Computed values

1. Mg3Ru2PtSn3 (No. 189): r²SCAN ΔH_f -0.3 eV per atom
2. Ca2MgZn3Ga4 (No. 115): r²SCAN ΔH_f -0.4 eV per atom
3. ScCu6Ga4 (No. 187): r²SCAN ΔH_f -0.2 eV per atom
4. Cs2Mg3GeAs4 (No. 21): r2SCAN+rVV10 ΔH_f -0.7 eV per atom
5. HfCu2Si2 (No. 139): r²SCAN ΔH_f -0.4 eV per atom
6. Ca2PdAg (No. 11): r²SCAN ΔH_f -0.5 eV per atom
7. Rb2(N3)I (No. 127): r2SCAN+rVV10 ΔH_f -0.7 eV per atom
8. Li2In5 (P4/mbm): r²SCAN ΔH_f -0.2 eV per atom
9. MnAg2Au (No. 119): r²SCAN ΔH_f -0.1 eV per atom
10. UFe2Si2 (No. 139): r²SCAN ΔH_f -0.4 eV per atom
11. Ag5Cl5F2 (No. 12): r²SCAN ΔH_f -0.8 eV per atom
12. Cu3TeS3Br (R3m): r²SCAN ΔH_f -0.2 eV per atom
13. Sr2PdAl4Si3 (No. 115): r²SCAN ΔH_f -0.4 eV per atom
14. Ni5RhZn6 (Cmmm): r²SCAN ΔH_f -0.3 eV per atom
15. Ba4YPu3O12 (P-1): r2SCAN+U ΔH_f -3.4 eV per atom
16. TlMnAlF6 (No. 74): r2SCAN+U ΔH_f -3.2 eV per atom
17. Cs3Sn4Br12 (No. 229): r2SCAN+rVV10 ΔH_f -1.2 eV per atom
18. Ba2Pd4Ga3Ge (No. 115): r²SCAN ΔH_f -0.7 eV per atom
19. Mg2Pd2Si3 (No. 12): r²SCAN ΔH_f -0.4 eV per atom
20. RbPu(CO3)2 (No. 15): r2SCAN+U ΔH_f -2.3 eV per atom
21. CrMnFe14 (No. 65): r²SCAN ΔH_f 0.0 eV per atom
22. CoGe2 (No. 225): r²SCAN ΔH_f 0.0 eV per atom
23. Ti2Ir2Sn (No. 127): r²SCAN ΔH_f -0.8 eV per atom
24. Zr2AuAl (P4/mmm): r²SCAN ΔH_f -0.5 eV per atom